Computed values

r2SCAN meta-GGA run on LuLi8O6 (space group No. 148) finished: Lu 5d PDOS at E_F (states/eV/Lu atom) = 0.016, Lu 4f PDOS at E_F (states/eV/Lu atom) = 0.79, O 2p PDOS at E_F (states/eV/O atom) = 0.95